First-principles data

trigonal Hf₂N₂Te in No. 164 | DFT-r2SCAN | nearest-neighbour Hf–N distance: 2.15 Å | nearest-neighbour Hf–Te distance: 3.09 Å
tetragonal YCoRh₂B in No. 123 | DFT-r2SCAN | nearest-neighbour Co–B distance: 2.00 Å | nearest-neighbour Rh–B distance: 2.09 Å | nearest-neighbour Y–Rh distance: 2.89 Å
tetragonal CaAuIn₆ in No. 123 | DFT-r2SCAN | d_NN(In–In): 2.75 Å | nearest-neighbour Au–In distance: 2.85 Å | nearest-neighbour Ca–In distance: 3.60 Å
RbAuBi2 in P2/m | r2SCAN+rVV10 | nearest-neighbour Au–Bi distance: 2.81 Å | nearest-neighbour Rb–Au distance: 3.37 Å
orthorhombic Ca₃GaGe₂ in No. 62 | DFT-r2SCAN | nearest-neighbour Ga–Ge distance: 2.55 Å | nearest-neighbour Ca–Ga distance: 2.95 Å | nearest-neighbour Ca–Ge distance: 3.01 Å
orthorhombic CaPt₂Ge in No. 63 | DFT-r2SCAN | nearest-neighbour Pt–Ge distance: 2.52 Å | nearest-neighbour Ca–Ge distance: 2.93 Å
monoclinic KTl₃In₂Br₆ in No. 12 | r2SCAN+rVV10 | nearest-neighbour K–Br distance: 3.24 Å | nearest-neighbour In–Br distance: 3.27 Å | nearest-neighbour Tl–Br distance: 3.29 Å
Tb2Mn3Cu9P7 in P-6 | DFT-r2SCAN | nearest-neighbour Cu–P distance: 2.34 Å | nearest-neighbour Mn–P distance: 2.48 Å | nearest-neighbour Tb–P distance: 2.89 Å